Simulation summary

We ran rev-vdW-DF2 on CH2CH adsorbed on the Al/Ru-terminated RuAl(110) surface (remark: some starts fell apart, so it may be short-lived) and found that its shortest adsorbate-to-substrate C–Ru bond distance is 2.08 Å, its shortest adsorbate-to-substrate C–Al bond distance is 2.23 Å, its d_max(C-H) within the adsorbate is 1.12 Å and its C–C bond length in the adsorbate is 1.44 Å.
When CH3 adsorbed on Ru(0001) precovered with 1.9 chd per nm² (1.59 nm² cell, chd: 1,3-cyclohexadiene) is calculated with rev-vdW-DF2, the shortest adsorbate-to-substrate C–Ru bond distance is 2.30 Å and the C–H bond length in the adsorbate is 1.12 Å.